Relaxed structures from a DFT study of V on Si's site at the Si core of the 30° Shockley partial in SiC (F-43m)

They can include metastable forms and reference structures, such as a clean host or a free molecule. Learned potentials proposed many of the starting structures, and made any amorphous part.

The defect in the dipole's cell (C288Si287V, net moment 1 μB), relaxed in r2SCAN:
576
Lattice="16.4965 -15.1155 0.7512 15.6266 15.1155 -0.6638 0 0 12.3218" pbc="T T T"
C 9.607 7.228 -0.274
Si 20.341 5.346 -0.163
C 20.322 7.225 -0.171
Si 11.404 7.852 -0.191
Si 22.092 7.86 -0.226
C 11.422 9.747 -0.172
C 16.854 2.197 -0.053
Si 13.273 2.824 -0.091
Si 18.618 2.83 -0.076
C 13.223 4.71 -0.142
C 18.573 4.714 -0.122
Si 15.004 5.337 -0.121
C 14.987 7.223 -0.134
Si 16.767 7.85 -0.129
C 16.771 9.737 -0.107
Si 13.218 10.37 -0.112
Si 18.548 10.362 -0.125
C 18.568 12.247 -0.075
Si 11.668 0.3 0.041
Si 16.936 0.311 0.033
C 13.263 12.26 -0.045
Si 15.062 12.9 -0.025
C 9.975 -0.363 0.115
Si 9.988 -2.252 0.229
Si 20.631 -2.189 0.181
C 22.518 -5.335 0.318
C 24.314 -2.762 0.333
Si 8.252 -4.815 0.366
Si 24.312 -4.685 0.387
C 8.273 -2.994 0.36
C 6.462 -5.392 0.453
Si 4.705 -2.234 0.546
Si 26.134 -2.173 0.654
C 4.736 -0.337 0.656
Si 3.048 0.319 0.74
C 31.678 -0.319 0.837
Si 29.917 0.324 0.885
C 3.238 2.211 0.912
Si 5.059 2.82 0.973
C 26.236 -0.306 1.051
C 5.099 4.714 1.057
Si 26.522 2.904 1.155
C 26.542 4.776 1.18
Si 6.904 5.319 1.189
Si 8.708 7.872 1.24
C 7.369 -0.502 1.258
C 8.786 2.145 1.317
C 24.748 2.352 1.275
C 10.525 4.701 1.328
Si 22.995 5.388 1.292
C 22.983 7.256 1.297
Si 10.566 2.809 1.384
Si 21.272 2.845 1.409
C 15.904 4.71 1.427
C 21.236 4.728 1.369
Si 12.314 5.333 1.38
Si 17.678 5.339 1.418
C 12.304 7.224 1.363
C 17.658 7.223 1.407
Si 19.433 7.85 1.379
Si 14.093 7.851 1.403
C 14.105 9.741 1.428
C 19.43 9.73 1.397
Si 15.891 10.37 1.443
C 23.068 -0.311 1.506
C 14.181 2.195 1.473
C 19.516 2.204 1.47
Si 15.952 2.825 1.475
C 15.932 12.26 1.502
Si 17.719 12.895 1.492
C 12.525 -0.325 1.619
C 17.844 -0.318 1.586
Si 9.001 0.269 1.57
Si 14.28 0.309 1.583
Si 19.6 0.319 1.556
Si 24.693 0.535 1.632
C 14.407 -12.899 1.696
Si 16.188 -12.271 1.67
C 16.233 -10.38 1.73
Si 18.019 -9.754 1.742
Si 16.219 -4.718 1.738
C 16.172 -2.833 1.689
Si 12.609 -2.209 1.706
Si 17.941 -2.203 1.685
Si 12.691 -9.733 1.781
C 12.691 -7.853 1.798
C 18.032 -7.863 1.765
Si 14.465 -7.229 1.765
Si 19.819 -7.238 1.8
C 14.446 -5.345 1.753
C 19.81 -5.347 1.781
Si 10.887 -4.734 1.816
Si 21.596 -4.713 1.83
C 10.854 -2.852 1.78
C 21.554 -2.824 1.766
Si 7.358 -2.303 1.84
Si 23.33 -2.158 1.788
C 23.415 -7.886 1.918
Si 9.135 -7.246 1.898
C 9.124 -5.378 1.909
C 25.219 -5.331 1.963
Si 5.575 -4.764 2.008
C 5.589 -2.892 2.035
Si 27.025 -4.727 2.108
Si 5.798 0.274 2.112
C 27.064 -2.834 2.181
Si 28.88 -2.215 2.254
C 2.189 -0.326 2.272
Si 0.441 0.317 2.32
C 29.023 -0.319 2.407
Si 27.289 0.33 2.517
C 5.99 2.154 2.503
C 27.378 2.23 2.66
Si 25.659 5.392 2.739
Si 7.817 2.744 2.779
Si 23.888 2.952 2.841
C 7.813 4.663 2.766
C 23.875 4.804 2.824
Si 9.607 5.319 2.84
C 9.608 7.227 2.807
C 13.22 4.706 2.938
Si 20.343 5.349 2.917
C 14.988 7.223 2.946
C 20.324 7.23 2.909
Si 11.404 7.853 2.889
Si 22.094 7.868 2.854
C 11.42 9.75 2.908
C 11.483 2.183 2.967
C 16.857 2.197 3.027
C 22.162 2.226 2.952
Si 13.266 2.818 2.991
Si 18.62 2.831 3.004
C 18.575 4.715 2.958
Si 15.003 5.335 2.959
Si 16.769 7.851 2.951
C 16.777 9.74 2.973
Si 13.216 10.372 2.969
Si 18.558 10.367 2.955
C 13.259 12.264 3.038
C 18.6 12.258 3.003
C 15.192 -0.32 3.129
C 20.481 -0.31 3.127
Si 11.585 0.302 3.133
Si 16.945 0.312 3.112
Si 22.216 0.333 3.056
Si 15.057 12.898 3.057
C 17.062 -12.903 3.199
Si 18.858 -12.275 3.211
C 13.511 -2.839 3.245
Si 15.271 -2.205 3.217
C 9.791 -0.343 3.215
Si 13.529 -12.263 3.255
C 13.567 -10.374 3.304
C 18.906 -10.383 3.282
Si 20.702 -9.763 3.338
Si 15.347 -9.748 3.28
C 15.354 -7.86 3.302
Si 17.135 -7.234 3.301
C 11.785 -5.355 3.341
C 17.12 -5.346 3.288
Si 13.552 -4.722 3.294
Si 18.9 -4.72 3.304
C 18.852 -2.833 3.25
Si 9.944 -2.219 3.313
Si 20.626 -2.195 3.267
C 10.03 -7.86 3.414
C 20.721 -7.865 3.354
Si 11.802 -7.233 3.351
Si 22.516 -7.239 3.43
C 22.521 -5.33 3.398
C 24.328 -2.748 3.41
C 6.455 -5.374 3.534
Si 8.217 -4.735 3.453
Si 24.317 -4.677 3.465
C 8.179 -2.817 3.451
Si 4.767 -2.243 3.621
Si 26.177 -2.18 3.723
C 4.948 -0.349 3.711
Si 3.148 0.303 3.802
C 31.655 -0.322 3.923
Si 29.908 0.319 3.978
Si 24.765 0.535 3.987
C 3.263 2.198 3.985
Si 5.074 2.81 4.046
C 26.412 -0.312 4.057
C 5.105 4.708 4.13
Si 26.538 2.908 4.232
C 26.55 4.776 4.256
Si 6.906 5.317 4.265
Si 8.708 7.872 4.319
C 8.751 2.126 4.416
C 24.78 2.35 4.36
C 10.518 4.691 4.41
Si 22.992 5.393 4.38
C 12.303 7.219 4.441
C 22.981 7.259 4.379
Si 10.552 2.795 4.471
Si 21.267 2.848 4.494
C 15.904 4.71 4.507
C 21.233 4.73 4.451
Si 12.311 5.327 4.461
Si 17.678 5.339 4.498
C 17.657 7.222 4.487
Si 14.092 7.848 4.482
Si 19.431 7.849 4.461
C 14.107 9.739 4.505
C 19.428 9.728 4.482
Si 15.893 10.368 4.522
C 23.191 -0.274 4.613
Si 14.284 0.309 4.646
Si 19.588 0.32 4.648
C 14.183 2.194 4.551
C 19.512 2.205 4.552
Si 15.953 2.825 4.554
C 15.936 12.259 4.576
Si 17.723 12.895 4.563
C 12.532 -0.328 4.667
C 17.836 -0.318 4.672
C 14.397 -12.9 4.774
Si 16.182 -12.269 4.751
C 16.23 -10.379 4.811
Si 18.016 -9.751 4.822
C 18.032 -7.86 4.845
Si 14.465 -7.229 4.847
C 14.445 -5.345 4.836
Si 16.219 -4.719 4.821
C 10.855 -2.857 4.835
C 16.171 -2.834 4.772
C 21.572 -2.81 4.845
Si 12.609 -2.212 4.773
Si 17.939 -2.203 4.768
Si 8.929 0.261 4.822
Si 12.694 -9.732 4.862
C 12.692 -7.852 4.881
Si 19.82 -7.235 4.881
C 19.814 -5.342 4.862
Si 10.888 -4.736 4.883
Si 21.603 -4.705 4.909
Si 23.361 -2.142 4.875
C 23.416 -7.887 4.997
Si 9.134 -7.246 4.961
C 9.124 -5.38 4.956
C 25.218 -5.331 5.042
Si 5.572 -4.769 5.1
C 5.577 -2.901 5.148
Si 7.336 -2.296 5.101
Si 27.024 -4.729 5.191
C 27.061 -2.836 5.271
Si 28.878 -2.21 5.342
C 2.205 -0.324 5.316
Si 0.453 0.316 5.375
Si 5.722 0.291 5.364
C 29.008 -0.315 5.508
Si 27.253 0.34 5.599
C 5.957 2.178 5.601
C 7.341 -0.489 5.68
C 27.381 2.233 5.739
C 7.808 4.671 5.847
Si 25.656 5.391 5.816
Si 7.798 2.759 5.87
Si 23.896 2.91 5.909
C 23.88 4.781 5.899
Si 9.605 5.32 5.921
C 9.608 7.226 5.886
Si 22.091 7.861 5.936
C 11.5 2.185 6.045
C 22.162 2.227 6.027
C 13.223 4.71 6.018
C 18.572 4.714 6.04
Si 15.004 5.337 6.039
Si 20.34 5.347 5.999
C 14.987 7.223 6.027
C 20.321 7.226 5.99
Si 11.405 7.849 5.968
Si 16.767 7.85 6.032
C 11.425 9.741 5.984
Si 13.22 10.368 6.047
Si 18.548 10.362 6.036
Si 22.259 0.344 6.119
C 16.854 2.197 6.109
Si 13.273 2.824 6.07
Si 18.617 2.831 6.086
C 16.771 9.736 6.054
C 18.569 12.247 6.086
C 13.27 12.259 6.114
Si 15.069 12.897 6.135
C 15.174 -0.319 6.213
C 20.505 -0.304 6.192
Si 11.668 0.3 6.202
Si 16.935 0.311 6.195
C 17.065 -12.904 6.272
Si 13.531 -12.264 6.337
Si 18.862 -12.276 6.285
C 13.5 -2.835 6.327
C 18.857 -2.83 6.329
Si 15.264 -2.204 6.298
Si 20.632 -2.189 6.342
C 9.975 -0.362 6.276
C 13.569 -10.374 6.386
C 18.908 -10.384 6.357
Si 20.704 -9.768 6.414
Si 15.347 -9.748 6.362
C 15.356 -7.86 6.382
C 20.722 -7.869 6.433
Si 11.797 -7.229 6.431
Si 17.136 -7.234 6.382
C 11.776 -5.349 6.423
C 17.121 -5.346 6.368
Si 13.546 -4.719 6.375
Si 18.902 -4.718 6.384
Si 9.988 -2.252 6.39
C 10.022 -7.85 6.493
Si 22.516 -7.243 6.51
C 22.519 -5.334 6.478
Si 8.252 -4.814 6.527
Si 24.314 -4.685 6.546
C 8.273 -2.994 6.521
C 24.321 -2.762 6.493
C 6.462 -5.391 6.614
Si 4.706 -2.234 6.706
Si 26.151 -2.178 6.8
C 4.738 -0.337 6.815
Si 3.052 0.319 6.899
C 31.69 -0.322 6.995
Si 29.938 0.318 7.043
C 26.306 -0.286 7.097
C 3.239 2.211 7.072
Si 5.059 2.82 7.133
C 5.098 4.713 7.218
Si 26.528 2.897 7.305
C 26.546 4.768 7.333
Si 6.904 5.317 7.349
C 7.369 -0.501 7.419
C 24.757 2.345 7.431
Si 8.708 7.868 7.4
C 8.786 2.145 7.478
Si 10.566 2.809 7.545
C 10.525 4.701 7.489
C 21.235 4.729 7.531
Si 12.314 5.333 7.542
Si 22.994 5.389 7.454
C 12.304 7.224 7.524
C 22.982 7.257 7.459
Si 19.432 7.851 7.541
C 14.181 2.195 7.635
C 19.517 2.205 7.632
Si 15.952 2.825 7.636
Si 21.272 2.847 7.571
C 15.903 4.71 7.588
Si 17.677 5.34 7.579
C 17.657 7.223 7.568
Si 14.093 7.85 7.564
C 14.106 9.74 7.588
C 19.43 9.731 7.559
Si 15.892 10.369 7.605
C 17.846 -0.318 7.748
C 23.1 -0.309 7.669
Si 9.001 0.269 7.731
Si 14.279 0.31 7.745
Si 19.601 0.32 7.718
C 15.934 12.259 7.664
Si 17.721 12.895 7.653
Si 16.188 -12.271 7.83
C 16.173 -2.833 7.85
Si 17.942 -2.203 7.846
C 12.525 -0.325 7.78
Si 24.743 0.525 7.753
C 14.406 -12.902 7.852
C 16.232 -10.38 7.891
Si 18.018 -9.754 7.902
Si 12.692 -9.735 7.941
C 18.032 -7.864 7.925
Si 14.465 -7.23 7.926
C 14.446 -5.346 7.913
C 19.81 -5.347 7.942
Si 16.219 -4.719 7.899
C 10.854 -2.852 7.941
C 21.556 -2.824 7.925
Si 12.609 -2.209 7.867
Si 23.334 -2.166 7.948
C 12.69 -7.855 7.958
Si 19.819 -7.239 7.961
Si 10.887 -4.733 7.977
Si 21.596 -4.715 7.989
Si 7.358 -2.303 8.001
C 23.415 -7.888 8.079
Si 9.134 -7.245 8.059
C 9.123 -5.377 8.07
C 25.219 -5.337 8.122
Si 5.575 -4.763 8.169
C 5.589 -2.892 8.196
Si 27.027 -4.739 8.261
C 27.069 -2.853 8.326
Si 5.798 0.274 8.273
Si 28.886 -2.221 8.412
C 2.197 -0.326 8.431
Si 0.452 0.317 8.477
C 29.043 -0.325 8.556
Si 27.315 0.322 8.632
C 5.989 2.153 8.664
C 27.384 2.222 8.812
Si 7.817 2.744 8.94
C 7.813 4.663 8.927
Si 25.662 5.39 8.895
Si 23.894 2.946 8.997
C 23.878 4.799 8.982
Si 9.607 5.319 9.001
C 9.608 7.226 8.968
Si 22.094 7.868 9.015
C 11.483 2.183 9.128
C 22.166 2.225 9.111
C 13.22 4.706 9.1
C 18.574 4.716 9.119
Si 15.002 5.335 9.12
Si 20.342 5.35 9.078
C 14.987 7.223 9.108
C 20.323 7.231 9.07
Si 11.403 7.852 9.051
Si 16.768 7.852 9.113
C 11.418 9.749 9.07
C 16.777 9.74 9.135
Si 13.216 10.369 9.129
Si 18.558 10.367 9.117
Si 22.228 0.333 9.214
C 16.857 2.198 9.188
Si 13.266 2.819 9.153
Si 18.619 2.832 9.165
C 13.259 12.26 9.195
C 18.6 12.259 9.165
Si 15.058 12.9 9.217
C 15.191 -0.32 9.29
C 20.49 -0.31 9.286
Si 11.584 0.302 9.295
Si 16.945 0.312 9.273
C 17.063 -12.902 9.358
Si 13.534 -12.263 9.414
Si 18.858 -12.274 9.371
C 18.906 -10.383 9.443
Si 15.348 -9.748 9.441
C 17.12 -5.346 9.448
C 13.511 -2.839 9.406
C 18.854 -2.832 9.411
Si 15.271 -2.205 9.378
Si 20.629 -2.195 9.427
C 9.79 -0.343 9.377
C 13.569 -10.374 9.464
Si 20.702 -9.764 9.498
C 15.355 -7.859 9.462
C 20.72 -7.867 9.515
Si 11.802 -7.233 9.511
Si 17.136 -7.234 9.462
C 11.785 -5.356 9.502
Si 13.552 -4.722 9.455
Si 18.901 -4.72 9.465
Si 9.943 -2.219 9.474
C 10.031 -7.862 9.571
Si 22.514 -7.244 9.591
C 22.517 -5.337 9.558
Si 8.217 -4.734 9.614
Si 24.311 -4.691 9.625
C 8.179 -2.817 9.613
C 24.319 -2.771 9.566
C 6.455 -5.373 9.695
Si 4.767 -2.243 9.783
Si 26.165 -2.227 9.851
C 4.949 -0.349 9.873
Si 3.148 0.303 9.964
C 26.413 -0.387 10.095
C 31.671 -0.32 10.074
Si 29.924 0.323 10.126
Si 24.785 0.52 10.148
C 3.262 2.198 10.146
Si 5.074 2.809 10.207
C 5.104 4.708 10.291
Si 26.544 2.905 10.396
C 26.551 4.778 10.409
Si 6.906 5.317 10.426
C 24.789 2.337 10.516
Si 22.993 5.391 10.539
C 22.982 7.257 10.538
Si 8.707 7.87 10.481
C 8.751 2.126 10.577
Si 10.552 2.795 10.632
C 10.518 4.692 10.572
C 21.234 4.73 10.61
Si 12.311 5.328 10.623
C 12.302 7.221 10.604
C 17.657 7.222 10.649
Si 14.092 7.849 10.644
Si 19.431 7.849 10.622
C 19.427 9.728 10.643
C 14.183 2.195 10.712
C 19.513 2.205 10.711
Si 15.953 2.825 10.715
Si 21.268 2.847 10.652
C 15.904 4.71 10.668
Si 17.678 5.339 10.659
C 14.105 9.74 10.667
Si 15.892 10.37 10.683
C 15.933 12.261 10.738
Si 17.721 12.896 10.725
C 12.532 -0.328 10.828
C 17.837 -0.318 10.831
C 23.204 -0.278 10.77
Si 14.284 0.309 10.806
Si 19.589 0.32 10.806
C 14.399 -12.896 10.935
Si 16.183 -12.267 10.911
C 16.171 -2.833 10.932
Si 12.609 -2.212 10.934
Si 17.939 -2.203 10.928
C 16.232 -10.377 10.972
Si 18.017 -9.75 10.983
Si 12.696 -9.731 11.023
C 12.692 -7.851 11.041
C 18.032 -7.86 11.006
Si 14.466 -7.228 11.008
Si 19.82 -7.236 11.042
C 14.446 -5.345 10.996
C 19.814 -5.342 11.023
Si 10.888 -4.737 11.044
Si 16.219 -4.718 10.981
C 10.855 -2.857 10.996
C 21.572 -2.812 11.005
Si 23.363 -2.15 11.034
Si 8.929 0.261 10.983
Si 9.135 -7.248 11.12
C 9.125 -5.382 11.116
Si 21.602 -4.707 11.07
C 23.415 -7.888 11.158
C 25.215 -5.334 11.205
Si 5.572 -4.768 11.262
C 5.576 -2.901 11.309
Si 7.336 -2.296 11.262
Si 27.02 -4.729 11.356
C 27.052 -2.829 11.433
Si 28.878 -2.212 11.498
C 2.203 -0.323 11.479
Si 0.45 0.316 11.536
Si 5.721 0.291 11.526
C 29.056 -0.337 11.638
C 7.34 -0.49 11.842
V 27.188 0.307 11.754
C 5.957 2.178 11.763
C 27.385 2.296 11.92
Si 7.798 2.759 12.032
C 7.808 4.672 12.009
Si 25.658 5.389 11.976
Si 23.898 2.905 12.069
C 23.882 4.777 12.056
Si 9.605 5.321 12.083
C 11.5 2.185 12.206
C 22.162 2.224 12.184
C 20.501 -0.305 12.347
Si 22.255 0.342 12.275
C 17.065 -12.903 12.433
Si 18.861 -12.276 12.446
C 15.175 -0.319 12.373
Si 13.534 -12.256 12.507
C 13.576 -10.365 12.547
C 18.908 -10.384 12.518
Si 15.351 -9.743 12.523
C 15.358 -7.856 12.543
Si 17.137 -7.232 12.543
C 17.122 -5.345 12.529
Si 13.547 -4.719 12.536
Si 18.902 -4.718 12.545
C 13.5 -2.835 12.488
C 18.857 -2.83 12.489
Si 15.265 -2.204 12.458
Si 20.704 -9.768 12.575
C 20.721 -7.869 12.594
Si 11.798 -7.23 12.592
C 11.776 -5.349 12.583
C 10.023 -7.851 12.653
Si 22.515 -7.243 12.671
